Simulation summary

* bilayer of TaTcTe₄: r²SCAN+rVV10 normal stiffness 39.8 GPa/nm, shear stiffness 19.8 GPa/nm, gap between the layers' outermost nuclei 2.83 Å
* YF₃ (001) (β-YF3 structure) with an Au (001) overlayer: r²SCAN+rVV10 (remark: this method failed a lab check: a work of adhesion's change between two substrates) work of separation 0.570 J/m², work of adhesion (at most twice the metal's surface energy) 0.568 J/m², contact angle 126 degrees
* trigonal MgCl₂ (0001) deposited on orthorhombic Bi₂S₃ (100): r²SCAN+rVV10 with HSE06 band edges valence offset (film less substrate) -2.84 eV, conduction offset (film less substrate) 2.54 eV
* fcc Pt (100) deposited on orthorhombic RuAs₂ (101): r²SCAN+rVV10 shortest distance across 2.43 Å, interface dipole 1.01 eV
* C54 TiGe2 (space group Fddd): r2SCAN meta-GGA energy of formation -0.4 eV/atom
* P4/nmm LaCuOSe(101) on Pna21 CdP2(100): r²SCAN+rVV10 work of separation 0.707 J/m², shortest distance across 2.23 Å, interface dipole -1.31 eV
* P3221 CaIr2P2(10-10) on Pna21 BeSiN2(010): r²SCAN+rVV10 with HSE06 band edges valence offset (film less substrate) 2.07 eV, conduction offset (film less substrate) -3.76 eV
* cubic ZrRh₃ (100) deposited on trigonal SnSe₂ (0001): r²SCAN+rVV10 (remark: this method failed a lab check: work of separation) work of separation 3.05 J/m²
* hexagonal MgTe (101̄0) deposited on hexagonal MoSe₂ (0001): r²SCAN+rVV10 with HSE06 band edges valence offset (film less substrate) -0.481 eV, conduction offset (film less substrate) 1.23 eV
* cubic YZn (110)/α-GaGeTe (0001): r²SCAN+rVV10 with HSE06 band edges (remark: this method failed a lab check: a barrier's change between two metals on one substrate) electron barrier 0.242 eV, hole barrier 0.561 eV
* tetragonal SnO (001) deposited on orthorhombic BaSiN₂ (010): r²SCAN+rVV10 work of separation 0.347 J/m², shortest distance across 3.77 Å, interface dipole 2.12 eV
* I4/mmm Ba2ZrO4(001) on P42/mnm MgF2(100), fit 2: r²SCAN+rVV10 with HSE06 band edges valence offset (film less substrate) 4.41 eV, conduction offset (film less substrate) -0.615 eV
* cubic SrSe (100) deposited on cubic PbSe (100), lattice match 2: r²SCAN+rVV10 with HSE06 band edges valence offset (film less substrate) -0.782 eV, conduction offset (film less substrate) 1.85 eV
* Pm-3m SrTl(110) on F-43m BeTe(110): r²SCAN+rVV10 with HSE06 band edges (remark: this method failed a lab check: a barrier's change between two metals on one substrate) electron barrier 1.11 eV, hole barrier 1.28 eV
* hexagonal Ti₂AlC (0001) deposited on orthorhombic InS (101): r²SCAN+rVV10 (remark: this method failed a lab check: work of separation) work of separation 3.74 J/m²
* cubic NaCl (100) deposited on cubic CaS (100): r²SCAN+rVV10 work of separation 0.813 J/m², shortest distance across 2.78 Å, interface dipole -0.589 eV
* hexagonal Cr₂AlC (0001) deposited on rhombohedral NiTiO₃ (0001): r²SCAN+rVV10 shortest distance across 1.91 Å
* La₃Ni electrode on a-ZrO₂: r2SCAN meta-GGA (remark: a learned potential made the glass; this method failed a lab check: effective work function on HfO₂) effective work function 3.57 eV
* In₀.₇₅Al₀.₂₅As₀.₃₁₂₅P₀.₁₂₅Sb₀.₅₆₂₅/Hg₀.₃₁₂₅Mg₀.₆₈₇₅S₀.₀₆₂₅Se₀.₁₂₅Te₀.₈₁₂₅ heterostructure, strained to MgSe₀.₁₈₇₅Te₀.₈₁₂₅ (110): HSE06 + spin-orbit coupling hole barrier from the first layer into the second 0.845 eV, theoretical first layer's gap 0.211 eV, theoretical second layer's gap 1.55 eV
* SrYF₅ (space group C2/c): r2SCAN meta-GGA bulk modulus 83 GPa
* orthorhombic BiInO₃ (010) deposited on chalcopyrite CuAlTe₂ (110): r²SCAN+rVV10 with HSE06 band edges valence offset (film less substrate) -1.98 eV, conduction offset (film less substrate) -0.252 eV
* tetragonal LaOF (001) deposited on cubic SrTiO₃ (110), lattice match 4: r²SCAN+rVV10 work of separation 1.71 J/m², shortest distance across 2.07 Å, interface dipole 0.223 eV
* scandium dioxide (space group C2/m), partner: Ag(001), face: (0 0 1): r2SCAN meta-GGA work of adhesion to Ag(001) by r2SCAN 0.41 J/m²
* TaNb₃Te₈ (space group P6̄m2): r²SCAN+rVV10 bulk modulus 33 GPa